Simulation summary

Q: What does r²SCAN give for ordered Ge0.125Si0.875 (I-42m) (+2% isotropic strain within the (001) plane)?
A: The energy relative to the unstrained cell is 8.781 meV/atom and the mean in-plane stress, positive in tension is 3.395 GPa.

Task: estimate the LDA result for CaSnS2 (P4/mmm) (-1.5% isotropic strain within the (001) plane).
Answer: energy relative to the unstrained cell 5.726 meV/atom and mean in-plane stress, positive in tension -2.820 GPa

Q: What does r²SCAN give for La2Zn2AsSbO2 (P4mm) (+0.8% isotropic strain within the (001) plane)?
A: The energy relative to the unstrained cell is 1.209 meV/atom and the mean in-plane stress, positive in tension is 1.189 GPa.

Q: What does rVV10 give for ordered Sn0.5Ge0.5O (P4/nmm) (under uniaxial strain of +2% in the [100] direction)?
A: The energy relative to the unstrained cell is 0.130 meV/atom and the uniaxial stress, positive in tension is 0.131 GPa.